DFT results

## lead tin selenide Pb3SnSe4 (space group Cmmm)
HSE06 hybrid DFT results
computed widest gap near the Fermi level: 0.249 eV
computed gap between filled and empty levels: 0.249 eV

## Co3Pd intermetallic (space group P-6m2)
PET-OMat-S (machine-learned potential) results
volume: 12 Å³ per atom